Calculated properties

potassium osmium chloride (KOsCl6) (R-3, #148) was studied in r2SCAN+rVV10, where its shear modulus equals 10 GPa and its Young's modulus E equals 25 GPa.

BaBC7 (Amm2) was studied in r2SCAN meta-GGA, where its shear modulus equals 75 GPa and its Young's modulus E equals 188 GPa.

Within r2SCAN meta-GGA, lanthanum mercury thorium oxide (La2HgThO6) (R-3m, #166) is found to have a shear modulus of 22 GPa and a Young's modulus E of 62 GPa.

AgCuHgZnBr6 (P2, #3) was studied in r2SCAN+rVV10, where its shear modulus equals 4 GPa and its Young's modulus E equals 12 GPa.

Within r2SCAN meta-GGA, half-Heusler TaFeSb is found to have a shear modulus of 99 GPa and a Young's modulus E of 253 GPa.

Within r2SCAN meta-GGA, Co3Ge3Si4 (Im-3m, #229) is found to have a shear modulus of 107 GPa and a Young's modulus E of 263 GPa.

calcium aluminum selenide (CaAl2Se4) (Cccm, #66) was studied in r2SCAN+rVV10, where its shear modulus equals 23 GPa and its Young's modulus E equals 58 GPa.

Within r2SCAN+rVV10, K2Mg3Te4 (Pm) is found to have a shear modulus of 10 GPa and a Young's modulus E of 25 GPa.

Within r2SCAN+rVV10, TiNF (P4/nmm, #129) is found to have a shear modulus of 47 GPa and a Young's modulus E of 116 GPa.

Y4AsSe3 (P63/mmc, #194) was studied in DFT (PBEsol), where its shear modulus equals 45 GPa and its Young's modulus E equals 115 GPa.

Experiment gives TeO2 (amorphous) a Young's modulus of 50.7 GPa (298 K, ultrasonic). Experiment gives TeO2 (tetragonal, P41212) a shear modulus of 20.42 GPa (293 K, Hill average from single-crystal constants, ultrasonic pulse). TeO2 (P-3m1, #164) was studied in r2SCAN meta-GGA, where its shear modulus equals 23 GPa and its Young's modulus E equals 58 GPa.

lithium palladium hydride (Li2PdH4) (I4/mmm, #139) was studied in DFT (PBEsol), where its shear modulus equals 38 GPa and its Young's modulus E equals 95 GPa.

Within r2SCAN+rVV10, lithium iridium fluoride (Li2IrF) (P63/mmc, #194) is found to have a shear modulus of 66 GPa and a Young's modulus E of 170 GPa.

AgSn3 intermetallic (Pmmm, #47) was studied in r2SCAN meta-GGA, where its shear modulus equals 12 GPa and its Young's modulus E equals 32 GPa.

Within r2SCAN+rVV10, Hg3CdBr8 (R-3m) is found to have a shear modulus of 6 GPa and a Young's modulus E of 17 GPa.

Y3CO (Fddd) was studied in r2SCAN meta-GGA, where its shear modulus equals 61 GPa and its Young's modulus E equals 152 GPa.

La3As2Se (Immm) was studied in r2SCAN+rVV10, where its shear modulus equals 43 GPa and its Young's modulus E equals 109 GPa.

Within r2SCAN meta-GGA, Ti4InC3 (P63/mmc) is found to have a shear modulus of 135 GPa and a Young's modulus E of 323 GPa.

MgGe4Te5 (R-3m, #166) was studied in r2SCAN+rVV10, where its shear modulus equals 37 GPa and its Young's modulus E equals 91 GPa.

Within r2SCAN+rVV10, Be5PoTe4 (R3m) is found to have a shear modulus of 41 GPa and a Young's modulus E of 100 GPa.

Within r2SCAN meta-GGA, Cu3Au3Nb2Se8 (P-43m) is found to have a shear modulus of 21 GPa and a Young's modulus E of 52 GPa.

Within r2SCAN meta-GGA, TiWNi6 intermetallic (P-6m2, #187) is found to have a shear modulus of 107 GPa and a Young's modulus E of 279 GPa.

Within r2SCAN meta-GGA, magnesium scandium oxide (MgSc5O8) (R-3m, #166) is found to have a shear modulus of 61 GPa and a Young's modulus E of 162 GPa.

As measured, ZrO2 (baddeleyite, P21/c) has a shear modulus of 97 GPa. As measured, ZrO2 (phase not stated) has a Young's modulus of 200 GPa (structural ceramic). Within r2SCAN+rVV10, rutile-type ZrO2 is found to have a shear modulus of 99 GPa and a Young's modulus E of 257 GPa.